r²SCAN run on Y₂IrZn in P2₁/m, monoclinic finished: G = 24.1 GPa, elastic modulus (E) = 66.1 GPa, Poisson ratio = 0.37, crystallographic density D_x = 8.12 g cm⁻³, K = 83.9 GPa, universal anisotropic index = 0.46